Computed values

According to PET-MAD-S 1.6 (machine-learned potential), tetragonal InRh4V4Zn3 (space group I4mm, tetragonal) (remark: doubtful: the cell is unstable against strain in DFT) has a shear modulus (VRH average) of 58.11 GPa, a Young's modulus (Voigt–Reuss–Hill average) of 151.3 GPa, a Voigt-Reuss-Hill Poisson ratio ν_VRH of 0.302, a longitudinal sound speed in the polycrystalline material of 4.763 km/s, a polycrystalline transverse sound velocity of 2.539 km/s and a Debye temperature (elastic) of 348.6 K.
At the DFT-LDA level, Fe2Co3Ge (space group P-3m1) (-3% uniaxial strain along [0001], other dimensions held) shows a DOS within ~0.2 eV of EF of 0.790 states/eV per atom, a spin polarization around the Fermi energy of -57.36 % and a largest atomic spin magnetic moment of 2.910 Bohr magnetons.